We ran SOGGA on Ni2PtMn (P4/mmm) (at the lattice parameters of Ni2PtPd) and found that its electronic density of states near the Fermi level (within about 0.2 eV) is 1.118 states/eV per atom, its mean magnitude of the group velocity on the Fermi surface is 2.600 10⁵ m/s, its spin polarization P close to the Fermi level is 13.11 % and its maximum local spin moment is 3.413 μ_B.

When LaSc2In2N5 (Imm2) is calculated with rev-vdW-DF2, the computed E_gap is 0.8 eV.

We ran PET-OMAD-S (machine-learned potential) on Ru2PtAg (Pmmm) (remark: without LO-TO splitting) and found that its highest phonon wavenumber at q = 0 (without LO–TO splitting) is 226 cm^-1.

When MgSnO3 (Cmcm) is calculated with r2SCAN meta-GGA, the atomic volume is 11 Å^3/atom.

When Cu2MgSiSe2Te2 (Fmm2) is calculated with evGW@r²SCAN, the computed E_gap is 1.4 eV.

We ran DFT-LDA on Sc3Ga (Pm-3m) and found that its lowest optical phonon frequency at Γ (imaginary shown as negative) is 156.5 cm^-1.

When Na3Ti2CoO6 (C2/m) is calculated with DFT-LDA, the maximum local spin moment is 2.153 μ_B.

When Cs2Pd2CoS4 (Fmmm) is calculated with r²SCAN+rVV10 (remark: doubtful), the directionally averaged hole effective mass (harmonic mean) is 2.788 m0.

When NaLiSrSiO4 (I-4) (-3% (001) biaxial strain) is calculated with DFT (PBEsol), the εs is 9.

We ran HLE16 on BaSnZr2O6 (Imm2) and found that its directionally averaged hole effective mass (harmonic mean) is 1.540 m0.

We ran r2SCAN meta-GGA on La4Zn (I4/mmm) and found that its electronic density of states near the Fermi level (within about 0.4 eV) is 1.311 states/eV per atom and its Γ-point frequency of the computational cell's topmost phonon branch is 131.3 cm^-1.

We ran DFT (PBEsol) on Mg3ZnTe4 (Pmm2) and found that its atomic volume is 32 Å^3/atom.

We ran TPSSh on CuCd2As2O8 (P-1) and found that its magnetization M is 0.1 μB/atom.

We ran r2SCAN meta-GGA on MgRh2ZnGa2 (P-3m1) and found that its ρλ product along [001] is 11.63 10⁻¹⁶ Ω m².

We ran SevenNet-l3i5 (machine-learned potential) on HfMoSi2C4 (P3m1) (-2% (0001) biaxial strain) and found that its atomic volume is 12 Å^3/atom.

We ran DFT (PBEsol) on ScYSe3 (P2_1/m) (remark: doubtful) and found that its average high-frequency dielectric constant is 8.611 and its zero-frequency electronic refractive index (directional average) is 2.934.